We ran ωB97X-D3(BJ) on gaseous YHCl2⁺ (doublet, cation of: dichlorohydridoyttrium) and found that its Y-H internuclear distance is 2.722 Å, its central atom–ligand distance d(Y–Cl) is 2.340 Å, its θ(Cl–Y–Cl) is 115 ° and its θ_Cl-Y-H is 97 °.
We ran ωB97X-D3(BJ) on gaseous YH2(NH2)⁻ (doublet, anion of: amidodihydridoyttrium) and found that its central atom–ligand distance d(Y–H) is 2.061 Å, its Y-N internuclear distance is 2.165 Å, its θ(H–Y–H) is 111 ° and its θ_H-Y-N is 108 °.